W5Ti (#65) / Meep, on r²SCAN / contrast of the mask's dense lines 89.7 % / mask's difference in best focus between two pitches 11.3 nm
CdHg2Te2Se (#36) / r²SCANh / formation energy -0.39 eV/atom